| Compound | Symmetry | System | Functional | Remark | Result |
|---|---|---|---|---|---|
| amorphous Ga2O3 | - | Ga atom (with a share of the trapped electrons; neighbours O at 1.89, 1.96, 1.97 and 2.17 Å; nearest metal Ga at 2.78 Å; 1.66 Å from the defect) at an O vacancy (charge 0; the missing O was bonded to 3 Ga; nearest metals Ga at 1.4 Å, Ga at 1.7 Å, Ga at 2.5 Å, Ga at 3.3 Å and Ga at 3.4 Å) | r2SCAN ΔSCF | not checked against measurements; a learned potential made the glass | ΔEB(Ga 2p) with respect to the pristine-film Ga average -0.07 eV |
| beta-Si3N4 | - | Ge on the Si site adjacent to P on the Si site, net spin moment: 1 μB for charge 0, 0 μB for charge -1, metastable defect configuration for charge 0 | HISS | one charge is never the lowest (negative U); it has rearranged away from the named sites; one vibration describes it poorly; such values missed their lab check | Huang–Rhys S of the final charge state 0 after a vertical transition at the geometry of charge state -1 29; effective harmonic phonon energy of the q = 0 potential energy curve in the 0/-1 configuration coordinate diagram 68 meV; Huang–Rhys S of the final charge state -1 after a vertical transition at the geometry of charge state 0 69; effective harmonic phonon energy of the q = -1 potential energy curve in the 0/-1 configuration coordinate diagram 46 meV; free-to-bound emission linewidth at 0 K (hole capture in charge state -1) 0.55 eV |
| α-quartz SiO2 | P3221 | Tc on Si's site, charge -1, spin 2, about C2 symmetry, nucleus: Si with 4 O at 1.58 to 1.63 Å, 3.19 Å from the atom with the most spin, mean of 2 alike | r2SCAN on HSE06 geometries | - | N↑ − N↓ in the atom's Voronoi cell 0.012 electrons |
| hydrogenated amorphous carbon with 36 atomic percent hydrogen (simulated as C96H54) | - | reaction C=C + HCl → C(Cl)-CH of one molecule with one C=C bond, at one 1.34 Å bond picked for a low transition state, with the attacked C bonded to 3 C, and the double bond's other C to 1 H and 2 C at angles of 110° and 126° to the bond, at the transition state | r2SCAN+rVV10 | the glass is a bond-switching model | partial charge of the attacked carbon from Bader analysis -0.08 e; Bader charge of the other carbon atom of the double bond -0.08 e; Bader effective charge of the Cl atom originating from the molecule -0.71 e; q_Bader(transferred H) 0.26 e |
| hydroxylated anatase TiO2(001), with 4.7 terminal OH per nm² | - | recoil ejection of O from the surface, T = 0 K, cell area A = 1.28 nm², outward recoil ⊥ surface, O bound to 2 substrate Ti atoms, height −1.62 Å relative to the topmost atom | DFT-r2SCAN | on a coarse k-mesh that may miss the band edges | calculated initial band gap of the slab (before the kick) 2.80 eV |
| cleavage of the Si–N bond of the silicon nitride cluster model Si(NH2)2(OH)-NHSiH3 by H3PO4 in aqueous solution | - | 1 extra explicit H2O, 1 M etchant, associative mechanism | PBE0-D3(BJ)/SMD//B3LYP-D4 | this method missed its lab check; no saddle was found, so a constrained structure stands in for it | G(TS4) − G(separated reactants) for Si-N cleavage at 25 °C -42.2 kJ/mol |
| amorphous In-Ga-Zn-O (In:Ga:Zn = 2:1:2) | - | Ga atom (bonded to 5 O; 2.49 Å from the defect) at interstitial H (charge +1; as a hydroxyl; nearest metals Ga at 2.5 Å, Ga at 2.5 Å, Zn at 2.6 Å, In at 2.7 Å and In at 2.7 Å) | HSE06 on r2SCAN geometries | such values missed their lab check; a learned potential made the glass; includes a lasting rearrangement of the glass | C_Q(⁷¹Ga) -12.2 MHz |
| gaseous AlH(OH)2 | - | - | ωB97X-D3(BJ) | - | electric dipole magnitude 1.34 D |